MACE-MPA-0 (machine-learned potential) gives Mn substituting for Fe in FeCo3Ga2 (P4/mmm) (1 in 4) a substitution energy of -0.03 eV.
SevenNet-0 (machine-learned potential) predicts that Rh2AgCu3 (P4/mmm) has a volume of 13.8 Å³ per atom.